formula; system; functional; remark; adsorption energy for molecular (undissociated) adsorption, negative if favorable [eV]
SiOCH model surface of methylated a-SiO2 (2.8 Si-CH3/nm², 1.4 OH/nm²); "(2,4-dimethylpentadienyl)(ethylcyclopentadienyl)ruthenium adsorbed on a full inhibitor layer of butylphosphonic acid (bound by BuPO3H2 + OH* → PC4H10O3* + H2O; 0.7 per nm²), 1.45 nm² cell"; optB88-vdW//r2SCAN+rVV10; "not checked against measurements; one patch of a glass that a learned potential made; the slab may have a lower form"; -1.13
bare Ru(0001) slab; "HfCl4 adsorbed on a full inhibitor layer of CF3COOH (bound by CF3COOH → C2O2F3* + ½ H2; 6.3 per nm²), 1.57 nm² cell"; rev-vdW-DF2//r2SCAN+rVV10; not checked against measurements; -0.27
β-Si3N4(0001) surface with OH and NH densities of 6.0 and 6.0 nm⁻², respectively; 3-hexyne adsorbed, 1.50 nm² cell; optB88-vdW//r2SCAN+rVV10; "not checked against measurements; the slab has a lower form"; -0.75
bare W(110) slab; "MoCl5 adsorbed on a full inhibitor layer of acetic acid (bound by AcOH → C2H3O2* + ½ H2; 7.4 per nm²), 1.48 nm² cell"; optB88-vdW//r2SCAN+rVV10; "not checked against measurements; the adsorbed precursor is ionized, so this holds only at about one per cell"; -1.68